crystal, symmetry, system, method, remark, result
decomposition of CH₃CH₂OH* to CH₃CHOH* + H* over Mo(110) in the presence of coadsorbed cyclopentadienyl (Cp) at 2.3 nm⁻², -, surface cell area 1.75 nm², r2SCAN+rVV10//rev-vdW-DF2, not checked against measurements, "surface reaction energy ΔE, each adsorbate in its own cell -0.55 eV"
TiSi, No. 62, "isolated [010] wire in vacuum, 1.02 nm in diameter,, 20-atom Ti₁₀Si₁₀ repeat unit, axial transport at 300 K", r²SCAN, "not checked against measurements; magnetic here, unlike the bulk, perhaps spuriously; another spin state competes", ballistic Landauer conductance at μ − EF = -0.2 eV 4.02 G₀; ballistic Landauer conductance at μ − EF = -0.1 eV 2.58 G₀; ballistic Landauer conductance at μ − EF = +0.1 eV 2.95 G₀; ballistic Landauer conductance at μ − EF = +0.2 eV 2.59 G₀
Si(001)–SiO₂ interface model 2, -, "Si atom (bonded to 2 O at 1.60 to 1.62 Å, 1 H at 1.69 Å and 1 Si at 2.26 Å; bonded to the added H; 0.4 Å into the amorphous SiO2 from the interface) at interstitial H (charge +1; 0.3 Å into the Si from the interface) in a stack", HSE06 ΔSCF, atoms' shifts narrowly missed their lab check; one small model of the interface; the frozen core made Si's shifts 12% too large in test molecules; includes this model's interface dipole, ΔEB(Si 2p) referenced to the mean EB inside the Si without the defect 2.97 eV
vitreous HfSiO₄, -, "reaction Si-O + NH3 → Si-NH2 + H-O of one molecule with one Si-O bond, one typical bond, r = 1.62 Å, θ(Si–O–Si) = 133°, nearest neighbors of attacked Si: 4 O, of leaving O: 2 Si", rev-vdW-DF2 on r2SCAN+rVV10 geometries, not checked against measurements; a learned potential made the glass; other bonds change too; the search is unsure in glasses with a metal, ΔE(free molecule + empty glass → pre-reaction complex) -0.70 eV